First-principles data

According to r2SCAN+rVV10, BHSe [C2/m, #12] has an energy above the ground-state hull of 67 meV atom⁻¹, an E$_{coh}$ of 3.87 eV per atom and a mass density of 3.42 g/cc.
At the r²SCAN level, BiCuGe$_2$S$_6$ [C2/c, #15] shows a nearest-neighbour Ge–S distance of 2.22 Å, a nearest-neighbour Cu–S distance of 2.24 Å and a nearest-neighbour Bi–S distance of 2.78 Å.
According to r²SCAN, Sr$_4$Al$_6$MoO$_{16}$ [I$\bar{4}$m2, #119] has a single-crystal elastic constant C11 of 128 GPa, a single-crystal elastic constant C12 of 77.4 GPa, a single-crystal elastic constant C13 of 74.2 GPa, a single-crystal elastic constant C33 of 138 GPa, a single-crystal elastic constant C44 of 58.3 GPa and a single-crystal elastic constant C66 of 60.2 GPa.
At the r²SCAN level, K$_2$NF$_7$ [P$\bar{1}$, #2] shows a width of the fully spin-polarized energy window below the VBM of 0.21 eV and an opposite-spin conduction band edge above the CBM of 4.74 eV.